Relaxed structures from a DFT study of Cu on Al's site at the As core of the 90° Shockley partial in AlAs (F-43m)

They can include metastable forms and reference structures, such as a clean host or a free molecule. Learned potentials proposed many of the starting structures, and made any amorphous part.

The defect in the dipole's cell (Al287As288Cu, charge +1, net moment 1 μB), relaxed in r2SCAN:
576
Lattice="19.6482 -19.728 0.0167 22.0094 19.728 -0.0284 0 0 16.0645" pbc="T T T"
As 20.433 -16.857 0.012
Al 22.726 -16.02 0.018
As 15.67 -13.578 0.01
As 22.63 -13.56 0.01
Al 17.994 -12.749 0.01
As 10.986 -10.285 0.021
As 17.975 -10.281 0.006
Al 20.297 -9.457 0.004
As 27.24 -6.982 0
Al 29.551 -6.18 0.019
Al 8.619 -6.133 0.017
As 36.29 -3.812 0.002
As 8.536 -3.664 0.019
As 29.64 -3.717 0.013
Al 3.818 -2.866 0.015
Al 1.106 0.415 0.018
As 35.455 2.798 0.001
As 21.187 2.872 -0.01
Al 23.523 3.714 -0.011
Al 37.77 3.682 -0.016
Al 16.675 3.751 -0.006
As 30.638 6.114 0.04
As 16.738 6.19 0.002
As 23.632 6.172 -0.004
Al 32.979 6.945 -0.001
Al 19.046 6.997 -0.003
Al 25.966 6.988 0.003
As 12.154 9.439 -0.012
As 19.065 9.445 0.005
As 26.001 9.454 0
Al 14.458 10.233 0.026
Al 21.368 10.28 -0.004
Al 28.329 10.277 0.012
As 21.327 12.738 -0.007
As 28.306 12.748 -0.004
Al 16.728 13.48 0.001
Al 23.634 13.565 -0.011
As 23.52 16.025 -0.021
Al 18.888 16.829 -0.021
As 3.453 -0.418 0.081
Al 7.987 0.433 0.063
Al 30.624 3.623 0.073
As 14.432 12.672 0.07
Al 31.957 -2.924 0.227
Al 14.07 0.635 0.16
As 32.547 -0.519 0.698
Al 11.519 0.648 1.526
As 34.795 -0.629 1.784
As 12.255 -3.608 1.869
As 28.867 -0.462 1.935
Al 24.378 0.428 1.927
As 10.957 2.984 1.936
As 16.972 -16.853 2.011
Al 19.281 -16.023 2.02
As 19.169 -13.564 2.016
As 26.061 -13.517 1.995
Al 14.469 -12.782 2.018
Al 21.478 -12.739 2.016
As 14.474 -10.295 2.013
As 21.451 -10.279 2.01
As 28.335 -10.26 1.996
Al 16.809 -9.465 2.015
Al 30.649 -9.503 2.007
Al 9.826 -9.422 2.032
Al 23.755 -9.443 2.01
As 30.646 -7.074 2.011
As 16.859 -6.99 2.016
As 23.793 -6.987 2.005
As 9.84 -6.923 2.022
Al 19.198 -6.172 2.009
Al 26.103 -6.172 2.002
Al 12.189 -6.101 1.956
As 5.042 -3.669 2.029
As 19.336 -3.706 2.01
As 26.207 -3.713 1.994
Al 35.161 -3.049 2.025
Al 14.682 -2.859 1.975
Al 21.68 -2.865 1.997
Al 28.518 -2.915 2.004
As 15.189 -0.43 2.043
As 22.019 -0.414 1.978
Al 17.509 0.42 1.999
Al 39.319 0.421 1.967
As 4.228 2.87 2.004
As 17.749 2.87 2.001
As 24.682 2.878 1.991
Al 34.181 3.558 2.009
Al 20.067 3.706 1.999
Al 27.053 3.679 2
Al 6.479 3.767 1.973
Al 13.231 3.828 1.998
As 34.143 6.065 2
As 13.29 6.25 2.005
As 20.172 6.161 2.005
As 27.134 6.15 2.008
Al 8.701 7.034 1.958
Al 15.605 7 2.013
Al 22.487 7 2.004
Al 29.482 6.956 2.049
As 15.612 9.437 2.029
As 29.51 9.445 2.022
As 22.522 9.46 2.005
Al 17.913 10.253 2.015
Al 24.841 10.289 2.006
As 17.875 12.7 2.018
As 24.815 12.755 2.001
Al 20.162 13.548 2.002
Al 27.136 13.591 2.005
As 20.048 16.005 1.989
Al 22.331 16.849 1.986
As 22.003 19.303 1.992
Al 32.936 -6.285 2.116
Al 7.364 -2.798 2.059
Al 4.658 0.428 2.059
As 31.749 2.784 2.143
As 7.058 -0.343 2.182
As 32.894 -3.855 2.255
Al 31.13 0.386 2.453
As 11.814 -0.421 3.733
Al 11.181 -2.811 3.933
As 38.134 -0.428 3.931
Al 27.715 0.418 3.888
Al 35.751 0.405 3.882
As 20.444 -16.855 4.027
Al 22.74 -16.024 4.033
As 15.674 -13.577 4.023
As 22.627 -13.568 4.024
Al 17.999 -12.75 4.023
Al 24.919 -12.734 4.019
As 10.99 -10.288 4.034
As 17.979 -10.285 4.019
As 24.884 -10.285 4.016
Al 20.3 -9.461 4.018
Al 27.184 -9.48 4.008
Al 13.315 -9.426 4.014
As 20.346 -6.998 4.014
As 27.188 -7.044 4.012
As 13.341 -6.93 3.994
Al 29.504 -6.323 4.019
Al 22.663 -6.162 4.011
Al 15.699 -6.143 4.019
Al 8.683 -6.032 4.035
As 29.496 -3.907 4.003
As 15.803 -3.665 4.022
As 22.793 -3.703 4.005
As 8.711 -3.508 4.04
Al 3.803 -2.872 4.027
Al 18.191 -2.87 4.013
Al 25.115 -2.873 3.999
As 3.479 -0.416 4.034
As 18.543 -0.42 4.044
As 25.404 -0.419 3.971
Al 1.14 0.421 4.006
Al 14.086 0.428 4.041
Al 20.905 0.42 4.006
As 28.207 2.843 4.03
As 35.448 2.849 4.004
As 14.324 2.883 3.974
As 21.192 2.872 4.006
As 7.555 3.014 4.008
Al 16.628 3.705 4.005
Al 23.53 3.71 4
Al 37.788 3.687 3.986
Al 9.834 3.823 3.977
As 16.72 6.155 4.017
As 23.641 6.173 4.008
As 9.85 6.255 3.962
Al 32.988 6.943 4.014
Al 12.147 7.041 4.007
Al 19.03 6.976 4.012
Al 25.975 6.999 4.011
As 19.058 9.428 4.017
As 12.148 9.469 4.015
As 26.02 9.473 4.011
Al 14.465 10.222 4.043
Al 21.36 10.271 4.013
Al 28.352 10.314 4.021
As 21.323 12.729 4.009
As 28.36 12.804 4.009
Al 16.729 13.497 4.033
Al 23.628 13.56 4.006
As 23.511 16.018 3.995
Al 18.889 16.848 3.989
As 36.296 -3.781 4.052
Al 30.624 3.62 4.141
As 30.642 6.107 4.081
As 14.449 12.652 4.085
Al 31.711 -3.032 4.26
Al 8.039 0.62 4.283
As 31.188 -0.619 4.8
Al 10.364 0.644 5.379
As 28.876 -0.612 5.78
As 34.819 -0.484 5.927
Al 39.313 0.416 5.942
As 10.97 2.963 5.941
As 16.958 -16.858 6.027
Al 19.275 -16.031 6.034
As 19.163 -13.57 6.034
As 26.059 -13.516 6.043
Al 14.509 -12.74 6.032
Al 21.473 -12.747 6.033
As 14.492 -10.265 6.02
As 21.443 -10.286 6.029
As 28.336 -10.261 6.019
Al 16.824 -9.452 6.025
Al 23.747 -9.455 6.022
Al 30.646 -9.486 6.043
Al 9.828 -9.423 6.043
As 16.869 -6.984 6.017
As 23.777 -7.002 6.022
As 9.842 -6.924 6.039
Al 19.206 -6.17 6.02
Al 26.087 -6.206 6.022
Al 12.189 -6.095 6.021
As 26.162 -3.756 6.019
As 5.017 -3.7 6.028
As 19.341 -3.707 6.013
As 12.25 -3.597 6.021
Al 28.474 -3.03 6.002
Al 21.684 -2.868 6.014
Al 35.133 -2.946 6.036
Al 7.328 -2.823 6.035
As 22.017 -0.418 6.012
Al 24.348 0.44 5.994
As 4.218 2.876 6.035
As 17.732 2.865 6.017
As 24.668 2.888 6.014
Al 20.059 3.697 6.013
Al 27.029 3.704 6.013
Al 34.275 3.683 6.049
Al 6.478 3.768 6.04
Al 13.244 3.768 5.965
As 13.286 6.205 6
As 20.168 6.154 6.019
As 27.126 6.168 6.025
As 34.193 6.151 6.025
Al 8.704 7.028 5.985
Al 15.595 6.988 6.025
Al 22.484 6.99 6.016
As 15.61 9.428 6.049
As 22.519 9.451 6.019
As 29.507 9.461 6.035
Al 17.914 10.239 6.026
Al 24.837 10.277 6.019
As 17.884 12.684 6.028
As 24.806 12.74 6.013
Al 20.166 13.552 6.015
Al 27.125 13.569 6.012
As 20.05 16.013 5.999
Al 22.336 16.855 6.002
As 22.023 19.314 5.981
As 30.643 -7.053 6.05
Al 32.948 -6.289 6.107
Al 14.661 -2.839 6.054
As 6.801 -0.412 6.141
As 15.006 -0.381 6.146
Al 4.506 0.419 6.086
Al 17.401 0.42 6.056
Al 29.472 6.98 6.062
As 32.912 -3.854 6.193
As 31.94 2.83 6.17
Al 32.6 0.448 6.485
As 10.351 -0.393 7.699
Al 10.863 -2.819 7.947
As 25.548 -0.413 7.947
Al 27.939 0.424 7.911
Al 35.965 0.39 7.894
Al 9.866 3.801 7.947
As 20.432 -16.856 8.048
As 15.677 -13.569 8.045
As 22.628 -13.561 8.043
Al 18.001 -12.744 8.045
Al 24.912 -12.693 8.036
As 17.977 -10.277 8.039
As 24.896 -10.246 8.033
Al 20.299 -9.456 8.037
Al 13.323 -9.45 8.034
Al 27.204 -9.441 8.026
As 13.368 -6.97 8.009
As 20.343 -6.991 8.034
As 27.232 -6.991 8.033
Al 15.718 -6.169 8.03
Al 22.664 -6.16 8.032
Al 8.619 -6.133 8.049
As 36.287 -3.801 8.022
As 15.852 -3.704 8.024
As 22.797 -3.696 8.027
As 29.611 -3.738 8.049
Al 3.82 -2.866 8.048
Al 18.217 -2.884 8.027
Al 25.123 -2.859 8.022
As 18.57 -0.436 8.018
As 38.276 -0.438 7.98
Al 20.9 0.422 8.011
As 35.47 2.824 8.046
As 7.63 2.891 8.022
As 21.187 2.872 8.022
As 28.235 2.865 8
As 14.349 3.031 8.016
Al 23.522 3.714 8.021
Al 37.795 3.694 8.023
Al 16.674 3.752 8.026
As 9.851 6.233 7.987
As 16.737 6.19 8.034
As 23.631 6.172 8.028
Al 12.155 7.008 8.011
Al 19.045 6.995 8.029
Al 25.964 6.99 8.034
Al 32.987 6.954 8.039
As 12.154 9.44 8.022
As 19.066 9.443 8.035
As 26 9.455 8.031
Al 21.368 10.279 8.028
Al 28.329 10.279 8.043
As 21.329 12.738 8.024
As 28.307 12.75 8.028
Al 16.728 13.483 8.028
Al 23.635 13.565 8.022
As 23.522 16.025 8.012
Al 18.892 16.827 8.011
Al 22.726 -16.021 8.052
As 10.988 -10.28 8.056
Al 29.543 -6.201 8.053
As 8.536 -3.664 8.052
As 3.455 -0.417 8.115
Al 1.108 0.417 8.054
Al 7.987 0.433 8.097
Al 30.636 3.632 8.129
As 30.645 6.116 8.067
Al 14.46 10.23 8.059
As 14.434 12.67 8.105
Al 14.07 0.635 8.193
Al 31.932 -3.013 8.263
As 32.482 -0.606 8.772
Al 11.52 0.647 9.559
As 34.78 -0.626 9.784
As 12.255 -3.608 9.902
As 26.061 -13.517 10.028
As 14.474 -10.294 10.047
As 21.451 -10.279 10.044
As 28.335 -10.26 10.03
Al 16.809 -9.465 10.049
Al 30.65 -9.502 10.042
Al 23.756 -9.443 10.044
As 30.646 -7.073 10.048
As 16.859 -6.99 10.049
As 23.793 -6.987 10.039
Al 19.198 -6.172 10.043
Al 26.103 -6.172 10.038
Al 12.189 -6.101 9.99
As 19.336 -3.706 10.044
As 26.207 -3.713 10.031
Al 35.157 -3.056 10.047
Al 14.682 -2.859 10.008
Al 21.68 -2.865 10.033
As 28.854 -0.462 9.967
As 22.019 -0.414 10.013
Al 17.509 0.42 10.032
Al 24.378 0.429 9.967
Al 39.32 0.423 10.014
As 4.228 2.87 10.038
As 17.749 2.871 10.032
As 24.683 2.879 10.019
As 10.957 2.983 9.969
Al 20.067 3.706 10.032
Al 27.055 3.682 10.031
Al 6.479 3.768 10.007
Al 13.231 3.828 10.031
As 34.144 6.066 10.039
As 13.29 6.25 10.038
As 20.172 6.161 10.037
As 27.133 6.152 10.036
Al 8.701 7.034 9.992
Al 15.605 7 10.046
Al 22.487 6.999 10.037
As 22.522 9.46 10.038
Al 17.913 10.251 10.043
Al 24.841 10.289 10.039
As 17.876 12.698 10.043
As 24.816 12.755 10.033
Al 20.163 13.546 10.033
Al 27.136 13.591 10.038
As 20.049 16.003 10.02
Al 22.333 16.848 10.019
As 22.004 19.303 10.028
As 16.972 -16.853 10.055
Al 19.283 -16.022 10.058
As 19.169 -13.564 10.052
Al 14.47 -12.782 10.056
Al 21.478 -12.739 10.051
Al 9.826 -9.422 10.068
As 9.84 -6.923 10.056
As 5.042 -3.67 10.062
Al 28.517 -2.915 10.051
Al 7.364 -2.798 10.092
As 15.19 -0.43 10.075
Al 4.659 0.428 10.093
Al 34.184 3.562 10.062
Al 29.482 6.957 10.08
As 15.612 9.437 10.063
As 29.51 9.446 10.051
Al 32.94 -6.295 10.156
As 7.058 -0.343 10.216
As 31.749 2.794 10.183
As 32.896 -3.865 10.302
Al 31.091 0.416 10.516
As 11.816 -0.421 11.766
Al 27.727 0.42 11.94
As 24.889 -10.279 12.049
Al 27.19 -9.47 12.042
Al 13.313 -9.43 12.049
As 20.346 -7 12.047
As 27.199 -7.031 12.046
As 13.341 -6.933 12.027
Al 22.664 -6.162 12.046
As 29.528 -3.877 12.043
As 22.795 -3.703 12.039
Al 18.19 -2.87 12.046
Al 25.118 -2.871 12.038
Al 11.181 -2.811 11.965
As 25.412 -0.418 12.008
As 38.111 -0.436 11.96
Al 1.141 0.421 12.042
Al 20.905 0.42 12.041
Al 35.7 0.368 11.96
As 14.325 2.883 12.006
As 21.193 2.872 12.037
As 7.555 3.014 12.04
Al 16.629 3.705 12.037
Al 23.531 3.709 12.031
Al 37.767 3.673 12.028
Al 9.834 3.823 12.009
As 16.721 6.155 12.05
As 23.642 6.173 12.04
As 9.85 6.255 11.995
Al 12.147 7.041 12.04
Al 19.03 6.977 12.044
Al 25.976 6.998 12.044
As 19.057 9.429 12.048
As 12.148 9.469 12.048
As 26.02 9.472 12.043
Al 21.36 10.271 12.045
As 21.322 12.729 12.041
As 28.36 12.803 12.041
Al 23.627 13.559 12.038
As 23.51 16.018 12.028
Al 18.886 16.844 12.019
As 20.446 -16.855 12.062
Al 22.741 -16.022 12.067
As 15.665 -13.588 12.059
As 22.629 -13.566 12.058
Al 17.991 -12.756 12.058
Al 24.922 -12.73 12.052
As 10.988 -10.293 12.069
As 17.976 -10.29 12.053
Al 20.298 -9.463 12.052
Al 29.516 -6.299 12.056
Al 15.698 -6.145 12.052
Al 8.683 -6.032 12.068
As 36.298 -3.795 12.07
As 15.802 -3.667 12.055
As 8.711 -3.508 12.073
Al 3.802 -2.872 12.061
As 3.479 -0.417 12.067
As 18.543 -0.42 12.077
Al 14.087 0.428 12.073
As 28.201 2.849 12.055
As 35.429 2.82 12.052
As 30.634 6.11 12.107
Al 32.981 6.935 12.057
Al 14.465 10.22 12.078
Al 28.352 10.312 12.053
As 14.45 12.65 12.124
Al 16.73 13.489 12.058
Al 30.62 3.622 12.208
Al 31.741 -2.968 12.307
Al 8.04 0.62 12.316
As 31.306 -0.524 12.841
Al 10.365 0.644 13.411
As 28.947 -0.581 13.806
As 16.865 -6.992 14.049
As 19.34 -3.71 14.045
Al 28.5 -2.992 14.038
Al 21.683 -2.869 14.047
As 34.745 -0.554 13.968
As 22.02 -0.419 14.045
Al 24.353 0.438 14.031
Al 39.297 0.407 13.975
As 17.733 2.865 14.049
As 24.666 2.886 14.046
As 10.971 2.963 13.973
Al 20.06 3.698 14.045
Al 27.026 3.701 14.046
Al 13.244 3.767 13.998
As 13.287 6.204 14.033
Al 8.705 7.031 14.017
Al 22.486 6.99 14.048
As 24.805 12.739 14.045
Al 20.163 13.552 14.048
Al 27.124 13.567 14.044
As 20.046 16.011 14.032
Al 22.332 16.855 14.034
As 22.014 19.313 14.011
As 16.953 -16.865 14.061
Al 19.269 -16.033 14.066
As 19.161 -13.572 14.067
As 26.06 -13.515 14.075
Al 14.483 -12.766 14.066
Al 21.472 -12.746 14.066
As 14.482 -10.284 14.053
As 21.445 -10.285 14.061
As 28.338 -10.258 14.051
Al 16.815 -9.463 14.058
Al 23.75 -9.45 14.055
Al 30.646 -9.481 14.075
Al 9.827 -9.424 14.075
As 23.785 -6.996 14.055
As 30.645 -7.048 14.083
As 9.841 -6.925 14.071
Al 32.944 -6.273 14.142
Al 19.203 -6.173 14.052
Al 26.096 -6.192 14.056
Al 12.188 -6.096 14.053
As 5.016 -3.702 14.06
As 26.186 -3.741 14.051
As 12.25 -3.598 14.053
Al 35.155 -2.96 14.067
Al 7.327 -2.823 14.068
Al 14.66 -2.84 14.087
Al 4.506 0.419 14.119
Al 17.401 0.421 14.088
As 4.22 2.876 14.067
Al 34.188 3.599 14.086
Al 6.479 3.769 14.072
As 34.168 6.099 14.059
As 20.168 6.155 14.052
As 27.126 6.167 14.058
Al 15.595 6.987 14.058
Al 29.472 6.978 14.096
As 15.61 9.426 14.083
As 22.519 9.451 14.052
As 29.505 9.461 14.067
Al 17.913 10.24 14.058
Al 24.838 10.276 14.051
As 17.883 12.684 14.06
As 32.917 -3.842 14.233
As 6.801 -0.413 14.173
As 15.006 -0.381 14.179
As 31.845 2.74 14.201
Cu 32.643 0.472 14.515
As 10.351 -0.393 15.731
Al 27.964 0.421 15.928
Al 35.914 0.352 15.905
As 13.367 -6.973 16.041
Al 25.127 -2.855 16.049
Al 10.863 -2.82 15.979
As 25.562 -0.411 15.981
As 38.254 -0.441 16.007
Al 20.899 0.422 16.041
As 28.222 2.864 16.038
As 14.35 3.031 16.048
Al 9.866 3.801 15.979
As 9.851 6.233 16.019
Al 12.155 7.008 16.042
Al 24.914 -12.69 16.068
As 24.899 -10.242 16.065
Al 13.32 -9.454 16.064
Al 27.207 -9.434 16.058
As 20.343 -6.992 16.065
Al 15.717 -6.171 16.061
Al 22.665 -6.159 16.062
As 15.851 -3.705 16.055
As 22.8 -3.695 16.056
Al 18.216 -2.884 16.058
As 18.569 -0.436 16.05
As 7.63 2.891 16.054
